DFT results

Cu2CoSnS4 (space group Fmm2) by PBE+U -> magnetic moment 0.0 μB per atom
Ni3ZnO4 (space group No. 166), under biaxial strain of -2% in the (0001) plane by PBEsol -> magnetic moment 0.0 μB per atom
ReMoSe4, ultrathin sheet by LDA -> work function 4.6 eV
LuTaO4 (space group P-4m2), at 3 GPa by PBE -> change in volume -1.668 %
GeSi13 (space group No. 160), -3% uniaxial strain parallel to [1-100] by PBEsol (remark: doubtful: the gap is so narrow that the bands may be crossed or inverted) -> theoretical smallest direct gap 1.227 eV
LuYF6 (space group No. 10) by SevenNet-l3i5 (machine-learned potential) -> bulk modulus 90 GPa
SnTiPb2O6 (space group No. 25), under biaxial strain of -0.75% in the (001) plane by LDA -> volume 13 Å³ per atom
Ni3CoGe4 (space group No. 6), under biaxial strain of -1.2% in the (001) plane by PET-OMat-S (machine-learned potential) -> volume 13 Å³ per atom